Within LDA, the (010) facet of WVAsP [Pmn2<sub>1</sub>] (17.1 Å thick layer) is found to have a WF of 4.82 eV.